{"formula": "Ag2CuTiS4", "sg": "I-42m", "case": "neutral Ti vacancy, 40-atom cell, from the pure elements", "xc": "SOGGA", "remark": "doubtful: it includes the strain energy of another functional's geometry", "formation energy [eV]": 6.51}
{"formula": "rhombohedral Al3Ga5N4P4", "sg": "R3m", "case": "neutral P vacancy (V_P) (next to 1 Al and 3 Ga), 48-atom cell, μ_i = μ_i(pure element)", "xc": "DFT (LDA)", "remark": "doubtful: it includes the strain energy of another functional's geometry", "formation energy [eV]": 1.85}
{"formula": "trigonal Si5C3", "sg": "P3m1", "case": "neutral C vacancy (V_C) (site 2 of 3), 32-atom supercell, Si-rich conditions", "xc": "DFT-PBEsol", "formation energy [eV]": -1.26}
{"formula": "monoclinic Nb2Hf4C3N3", "sg": "P2/m", "case": "neutral C self-interstitial (C_i), 24-atom cell, μ_i = μ_i(pure element)", "xc": "optB86b-vdW", "remark": "doubtful: it includes the strain energy of another functional's geometry", "formation energy [eV]": 5.23}
{"formula": "trigonal SnGe2SSe2", "sg": "P3m1", "case": "neutral Sn vacancy (V_Sn) (next to 6 Se), 36-atom cell, μ_i = μ_i(pure element)", "xc": "DFT-PBEsol", "remark": "doubtful: it relaxed to a cell whose proportions differ from the given one's by over 8%", "formation energy [eV]": 0.86}
{"formula": "monoclinic InCuPd4", "sg": "C2/m", "case": "neutral Cu antisite on the Pd site (Cu_Pd) (next to 2 Cu, 3 In and 7 Pd), 36-atom cell, μ_i = μ_i(pure element)", "xc": "DFT (r2SCAN)", "formation energy [eV]": 0.27}
{"formula": "trigonal Ta2ScSr3O9", "sg": "P-3m1", "case": "neutral Sc antisite on the Sr site (Sc_Sr) (site 1 of 2), 30-atom cell, μ_i = μ_i(pure element)", "xc": "DFT (LDA)", "remark": "doubtful: it includes the strain energy of another functional's geometry", "formation energy [eV]": 3.62}
{"formula": "cubic Ir7Ta", "sg": "Fm-3m", "case": "neutral C interstitial (C_i), 32-atom supercell, Ta-rich conditions", "xc": "PET-OMat-S (machine-learned potential)", "formation energy [eV]": 2.05}
{"formula": "monoclinic AuPd3Te8", "sg": "C2/m", "case": "neutral Au antisite on the Pd site (Au_Pd) (site 2 of 2), 36-atom cell, μ_i = μ_i(pure element)", "xc": "hybrid DFT (HSE06)", "remark": "doubtful: it includes the strain energy of another functional's geometry", "formation energy [eV]": 1.02}
{"formula": "InGa5P2As4", "sg": "Pmm2", "case": "neutral P-on-As antisite (site 3 of 4), 24-atom cell, from the pure elements", "xc": "DFT (r2SCAN)", "formation energy [eV]": -0.08}
{"formula": "triclinic Zn10Ni2Sc", "sg": "P-1", "case": "neutral Zn vacancy (V_Zn) (site 5 of 6), 26-atom cell, μ_i = μ_i(pure element)", "xc": "DFT-PBEsol", "formation energy [eV]": 1.26}
{"formula": "rhombohedral CuZr4C2N", "sg": "R-3m", "case": "neutral Cu antisite on the N site (Cu_N), 32-atom cell, μ_i = μ_i(pure element)", "xc": "hybrid DFT (HSE06)", "remark": "doubtful: it includes the strain energy of another functional's geometry", "formation energy [eV]": 5.40}
{"formula": "hexagonal Pb3CdZr5", "sg": "P63/mcm", "case": "neutral Cd antisite on the Pb site (Cd_Pb), 36-atom cell, μ_i = μ_i(pure element)", "xc": "PET-OMat-S (machine-learned potential)", "formation energy [eV]": 0.69}
{"formula": "monoclinic Sn2CdMg3O8", "sg": "C2/m", "case": "neutral Mg vacancy (V_Mg) (4-fold site), 28-atom cell, μ_i = μ_i(pure element)", "xc": "DFT (LDA)", "remark": "doubtful: it includes the strain energy of another functional's geometry", "formation energy [eV]": 8.67}
{"formula": "Zr5Ti3N8", "sg": "P2/m", "case": "neutral H interstitial, 32-atom cell, from the pure elements", "xc": "DFT (LDA)", "remark": "doubtful: it includes the strain energy of another functional's geometry", "formation energy [eV]": 1.19}
{"formula": "tetragonal Pb2Zr6O", "sg": "P4/mnc", "case": "neutral O self-interstitial (O_i), 36-atom cell, μ_i = μ_i(pure element)", "xc": "MACE-MPA-0 (machine-learned potential)", "remark": "doubtful", "formation energy [eV]": -3.48}
{"formula": "trigonal Zn2MgS3", "sg": "P31m", "case": "neutral S antisite on the Zn site (S_Zn) (site 2 of 2), 36-atom cell, μ_i = μ_i(pure element)", "xc": "AM05", "remark": "doubtful: it includes the strain energy of another functional's geometry", "formation energy [eV]": 3.76}
{"formula": "tetragonal Rh2IrTa3", "sg": "P4/mmm", "case": "neutral Ta vacancy (V_Ta) (next to 8 Rh and 4 Ta), 24-atom cell, μ_i = μ_i(pure element)", "xc": "DFT (r2SCAN)", "formation energy [eV]": 2.09}
{"formula": "rhombohedral Ga3Zn3V", "sg": "R-3m", "case": "neutral Zn antisite on the vanadium site (Zn_V), 28-atom cell, μ_i = μ_i(pure element)", "xc": "DFT (r2SCAN)", "formation energy [eV]": 2.75}
{"formula": "tetragonal TaTi4Ge3", "sg": "I4/mcm", "case": "neutral Ti vacancy (V_Ti), 32-atom cell, μ_i = μ_i(pure element)", "xc": "hybrid DFT (HSE06)", "remark": "doubtful: it includes the strain energy of another functional's geometry", "formation energy [eV]": 2.81}
{"formula": "triclinic Al5InPAs5", "sg": "P1", "case": "neutral In self-interstitial (In_i), 36-atom cell, μ_i = μ_i(pure element)", "xc": "optB88-vdW", "remark": "doubtful: it includes the strain energy of another functional's geometry", "formation energy [eV]": 4.51}
{"formula": "Na2TlPS4", "sg": "I-42m", "case": "neutral P-on-Na antisite, 32-atom cell, from the pure elements", "xc": "SevenNet-l3i5 (machine-learned potential)", "formation energy [eV]": 3.66}
{"formula": "rhombohedral Zn3Hg2Se4Te", "sg": "R3m", "case": "neutral Zn antisite on the Te site (Zn_Te), 40-atom cell, μ_i = μ_i(pure element)", "xc": "DFT (r2SCAN)", "formation energy [eV]": 3.47}
{"formula": "Ca2Pt3CuGa4", "sg": "P-4m2", "case": "neutral Ga-on-Pt antisite (4-fold site), 30-atom cell, from the pure elements", "xc": "optB88-vdW", "remark": "doubtful: it includes the strain energy of another functional's geometry", "formation energy [eV]": 1.04}
{"formula": "tetragonal ZnWNb14", "sg": "P4/mmm", "case": "neutral Nb vacancy (V_Nb) (site 2 of 5), 32-atom cell, μ_i = μ_i(pure element)", "xc": "DFT-PBEsol", "formation energy [eV]": 2.62}
{"formula": "monoclinic ZnCd3SSe3", "sg": "Pm", "case": "neutral S antisite on the Se site (S_Se) (site 3 of 3), 32-atom cell, μ_i = μ_i(pure element)", "xc": "r2SCAN+D3(BJ)", "formation energy [eV]": -0.31}
{"formula": "trigonal Al2NbTi5C4", "sg": "P3m1", "case": "neutral Al vacancy (V_Al) (next to 6 Al and 6 Ti), 48-atom cell, μ_i = μ_i(pure element)", "xc": "DFT (r2SCAN)", "formation energy [eV]": 3.01}
{"formula": "trigonal MoV2TiN4", "sg": "P3m1", "case": "neutral N vacancy (Vac_N) (next to 3 Mo and 3 V), 32-atom cell, μ_i = μ_i(pure element)", "xc": "hybrid DFT (HSE06)", "remark": "doubtful: it includes the strain energy of another functional's geometry", "formation energy [eV]": 2.64}
{"formula": "tetragonal Sn2AlY", "sg": "P4/mmm", "case": "neutral Sn vacancy (V_Sn), 32-atom cell, μ_i = μ_i(pure element)", "xc": "DFT-PBEsol", "formation energy [eV]": 0.95}
{"formula": "trigonal PtCaGe", "sg": "P31m", "case": "neutral Pt self-interstitial (Pt_i), 27-atom cell, μ_i = μ_i(pure element)", "xc": "TM", "remark": "doubtful: it includes the strain energy of another functional's geometry", "formation energy [eV]": 1.04}
{"formula": "In3GaP2Sb2", "sg": "Pm", "case": "neutral P vacancy (next to 2 Ga and 2 In), 32-atom cell, from the pure elements", "xc": "r2SCAN+D3(BJ)+SOC", "remark": "doubtful: it includes the strain energy of another functional's geometry", "formation energy [eV]": 1.53}
{"formula": "tetragonal GaZn2Pd4Mg", "sg": "P4/mmm", "case": "neutral Zn vacancy (V_Zn) (next to 4 Ga and 8 Pd), 32-atom cell, μ_i = μ_i(pure element)", "xc": "hybrid DFT (HSE06)", "remark": "doubtful: it includes the strain energy of another functional's geometry", "formation energy [eV]": 1.13}